SCAN run on Al3Ga2N8Y3 (space group Pm, monoclinic) finished: orientationally averaged effective hole mass (harmonic average) = 1.494 mₑ
PBEsol run on BeSeTeZn (space group P3m1, trigonal), biaxially strained by -3% in the (0001) plane finished: orientationally averaged effective hole mass (harmonic average) = 0.281 mₑ, ΔE vs. the undeformed cell = 17.28 meV atom⁻¹, average of the two in-plane principal stresses (tension taken as positive) = -4.133 GPa